Simulation summary

r2SCAN+rVV10 run on PdZn in Pmmn finished: density of states within about 0.2 eV of the Fermi level = 0.301 states/eV per atom, mean Fermi velocity = 8.646 10⁵ m/s
optB88-vdW run on TiRu2Si in Fm-3m, uniaxial strain ∥ [110]: +0.5% finished: density of states within about 0.2 eV of the Fermi level = 0.025 states/eV per atom, energy relative to the unstrained cell = 0.332 meV/atom, uniaxial stress, positive in tension = 1.527 GPa
HSE06 run on BaSrMg2In6 in C222 finished: density of states within about 0.2 eV of the Fermi level = 0.252 states/eV per atom
HSE06 run on In3P2Sb in I4/mmm, under 3 GPa finished: density of states within about 0.2 eV of the Fermi level = 0.375 states/eV per atom
BEEF-vdW run on WC-type molybdenum monocarbide, uniaxial strain ∥ [1-100]: +2% finished: density of states within about 0.2 eV of the Fermi level = 0.224 states/eV per atom, mean Fermi velocity = 5.428 10⁵ m/s, energy relative to the unstrained cell = 7.017 meV/atom, uniaxial stress, positive in tension = 10.49 GPa
r²SCAN run on Sc4SnC2Se in P-6m2 finished: density of states within about 0.2 eV of the Fermi level = 0.203 states/eV per atom
LDA run on diantimony pentaselenide (Sb2Se5) in C2/m, using the As2Se5 cell parameters finished: density of states within about 0.2 eV of the Fermi level = 0.163 states/eV per atom
PBEsol run on Mg2Pd6B in Fm-3m, uniaxial strain ∥ [110]: -1.5% finished: density of states within about 0.2 eV of the Fermi level = 0.389 states/eV per atom, energy relative to the unstrained cell = 1.827 meV/atom, uniaxial stress, positive in tension = -2.693 GPa
r²SCAN run on BaAg2Si in P63/mmc finished: density of states within about 0.2 eV of the Fermi level = 0.393 states/eV per atom
PBEsol run on Co2CuAl4 in C2/m finished: density of states within about 0.2 eV of the Fermi level = 0.713 states/eV per atom, spin polarisation near the Fermi level = -22.18 %, shear modulus (Hill average) = 53.21 GPa, Young's modulus (Hill average) = 138.7 GPa, largest spin moment on one atom = 0.344 μB, Poisson's ratio (Hill average) = 0.303
TM run on La2RhCuB2N2 in P-4m2 finished: density of states within about 0.2 eV of the Fermi level = 0.415 states/eV per atom
LDA run on W2Co3Al3 in P4mm, using the Ti2Co3Al3 cell parameters finished: density of states within about 0.2 eV of the Fermi level = 0.835 states/eV per atom